* tetragonal (P42/nmc) Hf0.5Zr0.5O2 with Sr on 3.12% of the cation sites and compensating vacancies on 1.56% of the O sites, clamped to the polar phase's (111) plane at 0% biaxial strain, in its own lowest orientation, one quasi-random Zr16Hf15SrO63 cell: r2SCAN+rVV10 average bond length of O 2.144 Å